When monoclinic Cd₂UO₅ in C2/c is calculated with r²SCAN, the mean on-site force constant Φii of Cd is 130 N/m, the mean on-site force constant Φii of U is 613 N/m and the mean on-site force constant Φii of O is 159 N/m.
We ran r2SCAN+U on Na2NiInF7 in Pnma and found that its mean on-site force constant Φii of Na is 49 N/m, its mean on-site force constant Φii of Ni is 263 N/m, its mean on-site force constant Φii of In is 320 N/m and its mean on-site force constant Φii of F is 113 N/m.
When rhombohedral BaPt(BO₃)₂ in R-3 is calculated with r²SCAN, the mean on-site force constant Φii of Ba is 98 N/m, the mean on-site force constant Φii of Pt is 709 N/m, the mean on-site force constant Φii of B is 592 N/m and the mean on-site force constant Φii of O is 344 N/m.
We ran r2SCAN+rVV10 on Ca3AsBr3 in Pm-3m and found that its mean on-site force constant Φii of Ca is 75 N/m, its mean on-site force constant Φii of As is 102 N/m and its mean on-site force constant Φii of Br is 50 N/m.